Within WC, AuCuI2 (No. 156) is found to have a lowest Γ-point phonon frequency excluding acoustic modes (imaginary reported as negative) of 18.50 cm⁻¹.